Computed values

Compound  Space group  Method  Compression modulus [GPa]
normal spinel MgIn2S4  -  r2SCAN+rVV10  75
orthorhombic MgB2C2  #58  r²SCAN  147
orthorhombic BaZnOSe  #63  r²SCAN  59
orthorhombic MnOs  #51  r²SCAN  208
orthorhombic Rb2SiP2  #72  r2SCAN+rVV10  26
tetragonal La2Sc2Ga2O  #139  r²SCAN  64
orthorhombic CaYO(BO3)  #62  r²SCAN  102
Ga4Al2O9  P-3c1  r²SCAN  242